r2SCAN meta-GGA gives a freestanding 1.79 nm (001) film of platinum silicide (PtSi) (Pnma, orthorhombic) (24-atomic-layer slab, both surfaces Si-terminated, unrelaxed spacing of 0.66 Å to the subsurface Pt layer, T = 300 K, transport along [100]) (remark: not checked against measurements) a ballistic-limit G/W of 7.95 G₀/nm, a Sharvin conductance per unit cross section GSh/A of 0.345 ×10¹⁵ S/m², a ballistic G/A as a fraction of the bulk value of 0.756 and an electrical conductivity normalized to the bulk value for the same constant relaxation time of 0.623.
RPBE on rescaled r2SCAN geometries predicts that a freestanding 0.76 nm (111) film of cobalt monosilicide (CoSi) (P2₁3, cubic) (top surface Co-terminated (cut 0.71 Å above the next Si layer), bottom surface different, 12 atomic layers, ordered N coverage of 3 nm⁻² on top only, 300 K, I ∥ [101̄]) (remark: not checked against measurements; functionals differ widely on its moments) has a Sharvin conductance per unit width with EF shifted by -0.2 eV of 1.56 G₀/nm, a Sharvin conductance per unit width with EF shifted by -0.1 eV of 2.01 G₀/nm, a Sharvin conductance per unit width with EF shifted by +0.1 eV of 2.67 G₀/nm and a Sharvin conductance per unit width with EF shifted by +0.2 eV of 2.13 G₀/nm.